H in vacancy-containing Pd (c_vac = 8 ppm) subjected to +1.2 GPa at 135 °C was studied in PBE with harmonic transition-state theory and trapping (remark: positive pressure is hydrostatic tension), where its log10(permeability, mol/(s·m·Pa^0.5)) equals -7.492.